DFT results

BaSrGdBiO6 (space group P-1), (-112) facet; r2SCAN+rVV10; specific surface energy: 1.27 J m-2
Tl2Cu2GeTe4 (space group Fmm2), (010) facet; r²SCAN (remark: may be polar); specific surface energy: 0.32 J m-2
LaSc7In8Se16 (space group C2/m), (001) facet; r²SCAN (remark: perhaps lowered by a distortion); specific surface energy: 0.10 J m-2
In4Sb3Se (space group I-42m), (101) surface; r2SCAN+rVV10; specific surface energy: 0.39 J m-2
LiZr2Te4 (space group P2/m), (001) surface, another cut; r2SCAN+rVV10; specific surface energy: 0.39 J m-2
LiPdTe (space group F-43m), (311) facet; r²SCAN; specific surface energy: 0.63 J m-2
YMgSn2 (space group I-42m), (100) facet; r²SCAN; specific surface energy: 0.79 J m-2
La20Ag3AuS32 (space group I-4), (102) surface; r²SCAN; specific surface energy: 0.64 J m-2
Mo3Si4 (space group I4/mmm), (103) facet; r²SCAN; specific surface energy: 2.50 J m-2
Bi2P4O13 (space group C2/c), (110) surface; r²SCAN; specific surface energy: 0.32 J m-2
Gd2Ni3Si (space group P6_3/mmc), (11-22) facet; r²SCAN; specific surface energy: 1.46 J m-2
AgSn2Se3 (space group Immm), (103) facet; r2SCAN+rVV10; specific surface energy: 0.43 J m-2
pyrochlore Y2Mn2O7, (331) facet; r2SCAN+rVV10 (remark: may be polar); specific surface energy: 1.76 J m-2
Pt5Si2 (space group C2/c), (311) facet; r²SCAN; specific surface energy: 1.50 J m-2
BaTi2O5 (space group Pnma), (010) facet; r²SCAN; specific surface energy: 0.84 J m-2
Bi17In6SbO36 (space group P1), (2-10) facet; r²SCAN; specific surface energy: 0.37 J m-2